Calculated properties

Formula  Case  Functional  Elastic strain energy [meV per atom]  σ (uniaxial, tension positive) [GPa]
rock-salt CaSe  +1% axial strain in the [111] direction  r²SCAN  0.573  0.753